Ir$_{0.39}$Ti$_{0.33}$Zr$_{0.28}$ metallic glass was studied in DFT (r2SCAN) (remark: a learned potential made the glass), where its density equals 10.928 g/cc, its CN_avg equals 12.357, its average bond length equals 2.936 Å and its ΔE$_{f}$ equals -0.701 eV/atom. amorphous Hf90Ge5Te5 oxide was studied in r2SCAN+rVV10 (remark: a learned potential made the glass), where its harmonic lattice specific heat C$_{V}$ at 100 K equals 0.118 kJ/(kg K), its harmonic lattice specific heat C$_{V}$ at 150 K equals 0.175 kJ/(kg K), its harmonic lattice specific heat C$_{V}$ at 200 K equals 0.220 kJ/(kg K), its harmonic lattice specific heat C$_{V}$ at 250 K equals 0.254 kJ/(kg K), its harmonic lattice specific heat C$_{V}$ at 300 K equals 0.279 kJ/(kg K) and its harmonic lattice specific heat C$_{V}$ at 400 K equals 0.311 kJ/(kg K). amorphous hafnium silicon oxynitride (Hf$_{0.91}$Si$_{0.09}$O$_{1.405}$N$_{0.396}$) was studied in r2SCAN+rVV10 (remark: a learned potential made the glass; this method failed its lab check; its conductivities tend to be low), where its Allen-Feldman thermal conductivity at 300 K equals 0.771 W/(m K) and its thermal diffusivity at 300 K equals 0.315 mm²/s. Within r2SCAN+rVV10, a-In$_{0.7}$Sn$_{0.25}$Ge$_{0.05}$O$_{x}$ (remark: a learned potential made the glass) is found to have a glass-limit thermal conductivity at 300 K from Cahill's formula of 0.89 W/(m K), a high-temperature limit of the Cahill-Pohl minimum thermal conductivity of 0.99 W/(m K), a speed of sound (longitudinal) of 4.97 km s⁻¹ and a transverse sound velocity v$_{t}$ of 2.51 km s⁻¹. Within r2SCAN+rVV10, amorphous Hf75Si25 oxynitride with 16% N (remark: a learned potential made the glass) is found to have a glass-limit thermal conductivity at 300 K from Cahill's formula of 0.90 W/(m K), a high-temperature limit of the Cahill-Pohl minimum thermal conductivity of 1.0 W/(m K), a speed of sound (longitudinal) of 4.73 km s⁻¹ and a transverse sound velocity v$_{t}$ of 2.49 km s⁻¹. Within DFT (r2SCAN), amorphous Ge25Sb9Se61Te5 (remark: a learned potential made the glass) is found to have a zero-frequency dielectric constant of 11.186. Within r2SCAN+rVV10, a-Te$_{0.73}$As$_{0.16}$Ge$_{0.11}$ (remark: a learned potential made the glass) is found to have a harmonic lattice specific heat C$_{V}$ at 100 K of 0.177 kJ/(kg K), a harmonic lattice specific heat C$_{V}$ at 150 K of 0.198 kJ/(kg K), a harmonic lattice specific heat C$_{V}$ at 200 K of 0.207 kJ/(kg K), a harmonic lattice specific heat C$_{V}$ at 250 K of 0.212 kJ/(kg K), a harmonic lattice specific heat C$_{V}$ at 300 K of 0.214 kJ/(kg K) and a harmonic lattice specific heat C$_{V}$ at 400 K of 0.217 kJ/(kg K). a-Si$_{0.69}$Ba$_{0.25}$Al$_{0.06}$O$_{x}$ was studied in DFT (r2SCAN) (remark: a learned potential made the glass), where its zero-frequency dielectric constant equals 7.159.